Computed values

PtAu<sub>2</sub>Sb<sub>6</sub> [P-31m] / r²SCAN+rVV10 / unscreened Drude plasma frequency ħω_p: 4.27 eV / lowest of the three principal unscreened plasma energies: 4.07 eV / lowest volume plasmon energy E<sub>p</sub>: 15.70 eV / plasmonic quality factor −ε<sub>1</sub>/ε<sub>2</sub> at 633 nm: 0.29 / solar absorptivity of the opaque material: 32 % / T<sub>vis</sub> of a 10 nm film: 14 %
Fe3Br8 [C2/m] / r²SCAN+U+rVV10 / valence-band separation E<sub>v1</sub> − E<sub>v2</sub> within the VBM spin channel: 0.07 eV
Ba<sub>2</sub>PdHfO<sub>6</sub> [Fm-3m] / r²SCAN / theoretical direct gap E<sub>g</sub>,dir with spin-orbit coupling included: 1.48 eV
SrCu<sub>2</sub>Sb<sub>2</sub> [C2/m] / r²SCAN / reflectivity at 450 nm: 49 % / reflectivity at 550 nm: 52 % / reflectivity at 633 nm: 51 % / reflectivity at 650 nm: 51 %
TlNdP<sub>2</sub>S<sub>7</sub> [P2<sub>1</sub>/c] / HSE06 (remark: 4f levels left out) / theoretical bandgap: 3.4 eV
BaBi<sub>4</sub>O<sub>6</sub>Cl<sub>2</sub> [I4/mmm] / r²SCAN+rVV10 / modulus of rigidity: 30.1 GPa / modulus of elasticity in tension: 76.1 GPa / ν: 0.27 / ρ<sub>calc</sub>: 7.80 g/cm^3 / hydrostatic bulk modulus: 46.0 GPa / elastic anisotropy index Aᵁ: 1.5
C<sub>10</sub>H<sub>12</sub>Cl<sub>2</sub>CuN<sub>4</sub>O<sub>2</sub> [P-1] / r²SCAN+rVV10 / valence-band separation E<sub>v1</sub> − E<sub>v2</sub> within the VBM spin channel: 0.03 eV
ErAsTe [Pnma] / r²SCAN (remark: 4f levels left out) / energy above hull (E<sub>hull</sub>): 0.0 meV per atom / ρ<sub>calc</sub>: 8.28 g/cm^3 / formation energy with SOC: -1.317 eV per atom
CsMoO<sub>2</sub>(NO<sub>3</sub>)<sub>3</sub> [C2] / r²SCAN / bulk modulus K: 12 GPa
IrSi<sub>3</sub>P<sub>3</sub> [P2<sub>1</sub>] / r²SCAN / effective mass of electrons: 0.62 m_e
CaCu5-type LaCu<sub>5</sub> [P6/mmm] / r²SCAN / ħω_p: 5.06 eV / rms electron group velocity at E<sub>F</sub>: 4.98 ×10⁵ m/s / ρ·λ: 10.4 ×10⁻¹⁶ Ω m² / lowest Drude plasma frequency: 4.08 eV / largest principal plasma frequency: 6.59 eV / ρλ product along the best axis: 6.64 ×10⁻¹⁶ Ω m²
Ta<sub>2</sub>V<sub>3</sub>Sn [P6<sub>3</sub>/mmc] / r²SCAN / DOS(E<sub>F</sub>): 1.26 per eV per atom